Within RPBE//rev-vdW-DF2, AlF2(a) → AlF(a) + F(a) on the Rh(111) facet is found to have an activation barrier relative to the adsorbed reactant of 1.26 eV.